Simulation summary

r2SCAN meta-GGA run on Y3Cu2 [Cmmm], (110) surface, 12.7 Å film finished: average nearest-neighbor distance = 2.715 Å, slab thickness d between the centres of the outermost atoms = 11.25 Å, closest atom–atom distance = 2.528 Å